Computed values

Task: estimate the a photodiode's simulation (drift-diffusion, with HSE06's gap and AMSET on r²SCAN's bands) result for Sb₂TeSe₂ (space group R-3m).
Answer: photodetector bandwidth 12.08 GHz, product of 3 dB bandwidth and QE 12.08 GHz, saturation current density J_sat 6358.5 A/cm² and quantum efficiency η at λ = 630 nm 100 %

Task: estimate the a photodiode's simulation (drift-diffusion, with HSE06's gap and AMSET on r²SCAN's bands) result for the lithium barium yttrium selenide LiBaYSe₃ (space group Cmcm).
Answer: photodetector bandwidth 1.77 GHz, product of 3 dB bandwidth and QE 1.77 GHz, saturation current density J_sat 155.6 A/cm² and quantum efficiency η at λ = 355 nm 100 %

Task: estimate the a photodiode's simulation (drift-diffusion, with HSE06's gap and AMSET on r²SCAN's bands) result for the calcium iridium phosphide CaIr₂P₂ (space group P3₂21).
Answer: photodetector bandwidth 6.57 GHz, product of 3 dB bandwidth and QE 6.57 GHz and quantum efficiency η at λ = 630 nm 100 %

Task: estimate the a photodiode's simulation (drift-diffusion, with HSE06's gap and AMSET on r²SCAN's bands) result for NaKSb₂O₆ (space group R-3) (wavelength: 248, thickness: 2000, diameter: 50, bias: 3, gap: HSE06, bands: semilocal).
Answer: photodetector bandwidth 2.84 GHz, quantum efficiency η at λ = 248 nm 100 %, product of 3 dB bandwidth and QE 2.84 GHz and saturation current density J_sat 208.8 A/cm²

Q: What does a photodiode's simulation (drift-diffusion from r²SCAN and HSE06, with an input set by hand) give for ilmenite CdSnO3 (space group R-3) (wavelength: 355, thickness: 2000, diameter: 80, bias: 5, gap: HSE06, bands: semilocal, shift: -0.7) (remark: with an input set by hand)?
A: The photodetector bandwidth is 8.38 GHz, the quantum efficiency η at λ = 355 nm is 100 %, the product of 3 dB bandwidth and QE is 8.38 GHz and the saturation current density J_sat is 626.5 A/cm².

Task: estimate the a photodiode's simulation (drift-diffusion, with HSE06's gap and AMSET on r²SCAN's bands) result for CdAl2O4 (space group R-3) (wavelength: 213, thickness: 1000, diameter: 30, bias: 2, gap: HSE06, bands: semilocal).
Answer: photodetector bandwidth 10.75 GHz, quantum efficiency η at λ = 213 nm 100 %, product of 3 dB bandwidth and QE 10.75 GHz and saturation current density J_sat 802.4 A/cm²

Q: What does a photodiode's simulation (drift-diffusion, with HSE06's gap and carriers and r²SCAN+rVV10's spectrum) give for the indium telluride InTe (space group R3m) (wavelength: 940, thickness: 600, diameter: 5, bias: 1.2, gap: HSE06, bands: hse06)?
A: The photodetector bandwidth is 43.31 GHz, the quantum efficiency η at λ = 940 nm is 49 %, the product of 3 dB bandwidth and QE is 21.06 GHz and the saturation current density J_sat is 13106.6 A/cm².

Task: estimate the a photodiode's simulation (drift-diffusion, with HSE06's gap and AMSET on r²SCAN's bands) result for wurtzite AlN (space group P63mc) (wavelength: 193, thickness: 2000, diameter: 80, bias: 5, gap: HSE06, bands: semilocal).
Answer: photodetector bandwidth 15.12 GHz, quantum efficiency η at λ = 193 nm 100 %, product of 3 dB bandwidth and QE 15.12 GHz and saturation current density J_sat 1677.2 A/cm²

Q: What does a photodiode's simulation (drift-diffusion, with HSE06's gap and AMSET on r²SCAN's bands) give for AgBO₂ (space group Cc)?
A: The photodetector bandwidth is 0.57 GHz, the product of 3 dB bandwidth and QE is 0.36 GHz, the saturation current density J_sat is 87.4 A/cm² and the quantum efficiency η at λ = 355 nm is 63 %.

Q: What does a photodiode's simulation (drift-diffusion, with HSE06's gap and AMSET on r²SCAN's bands) give for cubic Mo₂HfO₈ (space group P2₁3) (wavelength: 213, thickness: 1000, diameter: 30, bias: 2, gap: HSE06, bands: semilocal)?
A: The photodetector bandwidth is 0.45 GHz, the quantum efficiency η at λ = 213 nm is 100 %, the product of 3 dB bandwidth and QE is 0.45 GHz and the saturation current density J_sat is 69.7 A/cm².

Task: estimate the a photodiode's simulation (drift-diffusion, with HSE06's gap and carriers and r²SCAN+rVV10's spectrum) result for InSbSe (space group Pnma) (wavelength: 980, thickness: 1000, diameter: 20, bias: 1, gap: HSE06, bands: hse06) (remark: for evenly absorbed light, since the calculation absorbs none).
Answer: photodetector bandwidth 8.30 GHz and saturation current density J_sat 1133.0 A/cm²

Task: estimate the a photodiode's simulation (drift-diffusion, with HSE06's gap and AMSET on r²SCAN's bands) result for willemite-type Zn₂GeO₄ (wavelength: 266, thickness: 1200, diameter: 40, bias: 3, gap: HSE06, bands: semilocal).
Answer: photodetector bandwidth 10.91 GHz, quantum efficiency η at λ = 266 nm 100 %, product of 3 dB bandwidth and QE 10.91 GHz and saturation current density J_sat 937.3 A/cm²

Q: What does a photodiode's simulation (drift-diffusion, with HSE06's gap and AMSET on r²SCAN's bands) give for Y₄O₅S (space group P-3m1) (wavelength: 266, thickness: 1000, diameter: 30, bias: 2, gap: HSE06, bands: semilocal)?
A: The photodetector bandwidth is 5.87 GHz, the quantum efficiency η at λ = 266 nm is 46 %, the product of 3 dB bandwidth and QE is 2.69 GHz and the saturation current density J_sat is 2513.3 A/cm².

Q: What does a photodiode's simulation (drift-diffusion, with HSE06's gap and carriers and r²SCAN's spectrum) give for zinc-blende GaAs (space group F-43m) (wavelength: 850, thickness: 600, diameter: 5, bias: 1.2, gap: HSE06, bands: hse06)?
A: The photodetector bandwidth is 87.74 GHz, the quantum efficiency η at λ = 850 nm is 68 %, the product of 3 dB bandwidth and QE is 59.34 GHz and the saturation current density J_sat is 33660.0 A/cm².

Q: What does a photodiode's simulation (drift-diffusion, with HSE06's gap and AMSET on r²SCAN's bands) give for TiSi₃₉C₄₀ (space group Pm) (wavelength: 355, thickness: 2000, diameter: 80, bias: 5, gap: HSE06, bands: semilocal)?
A: The photodetector bandwidth is 11.00 GHz, the quantum efficiency η at λ = 355 nm is 84 %, the product of 3 dB bandwidth and QE is 9.27 GHz and the saturation current density J_sat is 1485.5 A/cm².

Task: estimate the a photodiode's simulation (drift-diffusion, with HSE06's gap and AMSET on r²SCAN's bands) result for KZnAs (space group P63/mmc) (wavelength: 630, thickness: 600, diameter: 10, bias: 0.5, gap: HSE06, bands: semilocal).
Answer: photodetector bandwidth 55.94 GHz, quantum efficiency η at λ = 630 nm 100 %, product of 3 dB bandwidth and QE 55.90 GHz and saturation current density J_sat 4832.7 A/cm²